DFT results

indium(III) phosphide (space group F-43m, No. 216), constant hydrostatic P = 4 GPa, tension ∥ [111], other σij relaxed, σ and ε referenced to the state under P alone | r²SCAN | distance between the In-P neighbours that the load stretches most (at 12.5% tensile strain): 2.699 Å | distance between the In-P neighbours that the load stretches most (at 15% tensile strain): 2.757 Å